{"compound": "Li2TaNbO6", "space_group": "No. 146", "method": "r2SCAN", "volume [Å³/atom]": 10.5}
{"compound": "Zn5S2Se2Te", "space_group": "Imm2", "method": "r2SCAN", "volume [Å³/atom]": 22.5}